Calculated properties

Calculations on a free-standing 2D crystal of WMoO₆ (-0.8% biaxial strain in its plane) with PBEsol (remark: doubtful) yield an ionisation energy of 8.71 eV.
With PBEsol, we obtain for a free-standing 2D crystal of In₂SeS (+2% biaxial strain in its plane) (remark: doubtful) an ionisation energy of 6.16 eV.
Calculations on a sheet of SnBi2Te4 with PBEsol yield an ionisation energy of 5.19 eV.
Calculations on a free-standing 2D crystal of HfZrSe₄ with LDA yield an ionisation energy of 5.68 eV.
With HSE06@PBE, we obtain for a sheet of GaS an ionisation energy of 6.80 eV.
Calculations on a sheet of Sn5S9Se with PBE (remark: doubtful) yield an ionisation energy of 6.38 eV.
Calculations on a free-standing 2D crystal of CrCl₃ (+2% biaxial strain in its plane) with LDA yield an ionisation energy of 6.50 eV.
With PBE, we obtain for a free-standing 2D crystal of WMoS₄ (on the lattice of WMoSe4) an ionisation energy of 5.60 eV.
Calculations on a sheet of HfPtS4 (+0.5% biaxial strain in its plane) with RPBE yield an ionisation energy of 6.20 eV.
Calculations on a free-standing 2D crystal of GeSb₂S₄ with MS2 (remark: doubtful) yield an ionisation energy of 5.09 eV.
Calculations on a free-standing 2D crystal of Ga₆Te₃Se₂S with r2SCAN (remark: doubtful) yield an ionisation energy of 5.73 eV.
With PBEsol, we obtain for a free-standing 2D crystal of ZrPtSe₂Te₂ (+1.5% biaxial strain in its plane) (remark: doubtful) an ionisation energy of 4.87 eV.
Calculations on a sheet of ScGe2SbS5 (-1% biaxial strain in its plane) with PBE (remark: doubtful) yield an ionisation energy of 6.35 eV.
With rev-vdW-DF2, we obtain for a free-standing 2D crystal of GeTe an ionisation energy of 4.37 eV.
With LDA, we obtain for a sheet of Sn2S3Se (remark: doubtful) an ionisation energy of 6.37 eV.
Calculations on a free-standing 2D crystal of Sn₃GeSSe₇ with PBE (remark: doubtful) yield an ionisation energy of 5.87 eV.
Calculations on a sheet of ZnO (+0.75% biaxial strain in its plane) with PBEsol yield an ionisation energy of 4.32 eV.
Calculations on a free-standing 2D crystal of ZrNBr with LDA yield an ionisation energy of 6.62 eV.
Calculations on a free-standing 2D crystal of SrPbPBr (on the lattice of SrPbPI) with PBEsol (remark: doubtful) yield an ionisation energy of 6.04 eV.
Calculations on a free-standing 2D crystal of Ge₂SSe (-1% biaxial strain in its plane) with optB88-vdW yield an ionisation energy of 4.76 eV.
With PBE, we obtain for a free-standing 2D crystal of PtZrSSe₃ (remark: doubtful) an ionisation energy of 5.47 eV.
With HSEsol, we obtain for a free-standing 2D crystal of Cu₂TeS₄ (remark: doubtful: the step to a band edge, which was taken from another method's bands, may not hold here) an ionisation energy of 6.31 eV.
With PBEsol, we obtain for a free-standing 2D crystal of ZrSnS₄ (on the lattice of ZrSnSe4) an ionisation energy of 6.67 eV.
With HSE06, we obtain for a free-standing 2D crystal of InCr₃O₄Cl₄ (remark: doubtful) an ionisation energy of 7.41 eV.
Calculations on a free-standing 2D crystal of SnGeO₄ with PBE yield an ionisation energy of 8.40 eV.
Calculations on a free-standing 2D crystal of SnSe with PBE (remark: doubtful: the k-points may have missed a band edge, or a crossing of bands) yield an ionisation energy of 4.12 eV.
With PBEsol, we obtain for a free-standing 2D crystal of HfS₂ (+3% uniaxial strain in its plane, at right angles to a shortest lattice vector, other dimensions held) an ionisation energy of 6.33 eV.
With r2SCAN, we obtain for a sheet of ZrSn3S8 an ionisation energy of 6.97 eV.
Calculations on a free-standing 2D crystal of CrSBr (+2.4% uniaxial strain in its plane, at right angles to a shortest lattice vector) with MS2 yield an ionisation energy of 6.60 eV.
Calculations on a free-standing 2D crystal of GeSb₂Se₂Te₂ with HSE06@PBE (remark: doubtful: the step to a band edge, which was taken from another method's bands, may not hold here) yield an ionisation energy of 5.66 eV.
Calculations on a free-standing 2D crystal of Sc₂Ge₂S₅ with r2SCAN yield an ionisation energy of 6.24 eV.
Calculations on a sheet of AlN with SCAN yield an ionisation energy of 5.57 eV.